DFT results

When melt-quenched amorphous GeSiTe (atomic ratio Ge:Si:Te = 20:20:60) is calculated with r²SCAN with HSE06's shift (remark: a learned potential made the glass), the real part of the refractive index at 1550 nm is 3.552.
When amorphous Ge16Sb7Se70Te7 is calculated with r²SCAN with HSE06's shift (remark: a learned potential made the glass), the real part of the refractive index at 1550 nm is 2.709.